Calculated properties

r2SCAN+D3(BJ) run on Ga2TeSe (P6_3mc), freestanding sheet, 1L finished: mean nearest-neighbour distance = 2.497 Å, thickness d from the bottommost to the topmost atom = 4.836 Å, unit-cell edge length a = 3.919 Å
LDA run on AlCu(11-20) (R-3m), t_film = 6.9 Å (remark: doubtful: it includes the strain energy of another functional's geometry) finished: γ_surf = 1.39 J m⁻²
PET-OMat-S (machine-learned potential) run on NaSbSSe (R3m) finished: formation enthalpy = -0.64 eV per atom
PBE+U run on Na2LiCo3O6(100) (C2/m), t_film = 18.9 Å (remark: doubtful: it includes the strain energy of another functional's geometry) finished: γ_surf = 0.83 J m⁻²
PBE+D3(BJ) run on Pt2SSe3 (P3m1) finished: near-Fermi-level density of states (DOS, window half-width ≈ 0.4 eV) = 0.227 states/eV per atom
r2SCAN run on InAl3O6 (R3), zirconium dopant on an aluminum site (ZrAl) (site 1 of 3), 1/12 substitution (remark: doubtful: it includes the strain energy of another functional's geometry) finished: ΔE_sub = 1.60 eV
PBE+D3(BJ) run on PdTa2S3Se3 (Cm), freestanding sheet, 2-layer stack finished: cleaving energy = 0.55 J m⁻²
PBE run on InBPSb(11-20) (P3m1), t_film = 5.9 Å finished: γ_surf = 0.45 J m⁻²
PET-OMAD-S (machine-learned potential) run on hcp Pd (P63/mmc), (0001) surface, 13.7 Å film finished: γ_surf = 1.46 J m⁻²; vs observed: Pd (fcc, Fm-3m): mean surface energy 2.1 J/m²
PBE run on Na2Au2PbGe(010) (Cm), t_film = 4.6 Å finished: γ_surf = 0.37 J m⁻²
PET-OMat-S (machine-learned potential) run on FePtNi6 (P4/mmm), neutral iron-site vacancy (VFe), supercell size: 32 atoms, reference: pure elements finished: ΔEf = 1.87 eV
HSE06 run on Sn2GeSSe5, antimony dopant on a tin site (SbSn) (next to 2 S and 4 Se) in a sheet, 1/6 substitution (remark: doubtful) finished: CBM depth below vacuum = 5.29 eV
LDA run on Cd2SeS (P-4m2) finished: maximum zone-centre vibrational frequency of the computational cell = 283.2 cm^-1, ΔH_mix relative to CdS (F-43m) and CdSe (F-43m) = 5.772 meV/atom
PBE run on alpha′-CoFe finished: largest local magnetic moment (spin contribution) = 2.833 Bohr magnetons; vs observed: ordered moment 2.8 μB (for Fe, ordered alloy, approximate, neutron diffraction and magnetization)
r2SCAN+SOC run on copper indium oxide (CuInO2) (P3m1) finished: near-Fermi-level density of states (DOS, window half-width ≈ 0.2 eV) = 0.390 states/eV per atom, average Fermi velocity = 1.811 10⁵ m/s
MACE-MPA-0 (machine-learned potential) run on wurtzite InP (P63mc), (11-20) surface, 8.4 Å film finished: γ_surf = 0.51 J m⁻²; vs observed: InP (F-43m): surface energy 0.86 J/m² ((110) face, fracture surface energy)
optB88-vdW run on ScSbSTe2 (R3m), freestanding sheet, 2-layer stack finished: cleaving energy = 0.70 J m⁻²
r2SCAN run on In2AlAsSb2 (P3m1), sulfur dopant on an antimony site (SSb) (next to 1 Al and 3 In), 1/8 substitution finished: unit-cell edge length a = 4.400 Å, lattice constant c = 10.88 Å, average of the 4 shortest interatomic distances from the doping site = 2.621 Å, atomic volume change ΔΩ/Ω0 = -1.716 %
RPBE run on ilmenite-type potassium metaantimonate finished: effective mass of electrons = 0.47 m_e
MACE-MPA-0 (machine-learned potential) run on TaWGe2Si2 (Cm) finished: incompressibility = 190 GPa
PBEsol run on CsRbSBr3I3 (R3m) (remark: doubtful) finished: effective mass of electrons = 0.27 m_e
PBE+D3(BJ) run on TiSSe (P3m1), sheet, 1 layer finished: mean nearest-neighbour distance = 2.454 Å, thickness d from the bottommost to the topmost atom = 2.996 Å, unit-cell edge length a = 3.424 Å
r2SCAN run on Sc3In2N5 (C2/m), (100) surface, 18.4 Å film finished: CBM depth below vacuum = 5.16 eV
PBEsol run on GeSc2Te4(100) (I-4m2), t_film = 8.7 Å finished: IP = 4.71 eV